We ran HSE06 on VRuPtPd [No. 47] and found that its energy of formation is -0.3 eV/atom.

When AuCu5 [P-62m] is calculated with PBEsol, the energy of formation is 0.0 eV/atom.

We ran PET-MAD-S 1.6 (machine-learned potential) on TaNb$_{2}$VN$_{4}$ [No. 156] and found that its energy of formation is -1.3 eV/atom.

When TlGa3Al2As6 [P3m1] is calculated with r2SCAN+rVV10 (remark: doubtful: it includes the strain energy of another functional's geometry), the energy of formation is -0.4 eV/atom.

When Al$_{2}$Zr$_{2}$Zn [No. 139] is calculated with PET-MAD-S 1.6 (machine-learned potential), the energy of formation is -0.4 eV/atom.

We ran PBEsol on PtCu$_{2}$Al$_{4}$ [No. 65] and found that its energy of formation is -0.5 eV/atom.

When RbBiS$_{2}$ [No. 166] is calculated with WC, the energy of formation is -0.8 eV/atom.

When ScCuSTe [C2/m] is calculated with optB88-vdW (remark: doubtful: it includes the strain energy of another functional's geometry), the energy of formation is -1.1 eV/atom.

When MgCdTe$_{2}$ [No. 31] is calculated with r2SCAN, the energy of formation is -0.8 eV/atom.

We ran BLYP on Co$_{2}$PbGe$_{2}$ [No. 164] and found that its energy of formation is 0.3 eV/atom.

We ran MACE-MPA-0 (machine-learned potential) on Ba$_{2}$Bi$_{2}$O$_{5}$ [No. 46] and found that its energy of formation is -2.0 eV/atom.

When Nb$_{2}$Ni$_{3}$Pt [No. 5] is calculated with PET-OMat-S (machine-learned potential), the energy of formation is -0.3 eV/atom.